Simulation summary

r²SCAN predicts that Nb2Sb4Si4TaW [I4mm] has a bulk modulus of 147 GPa.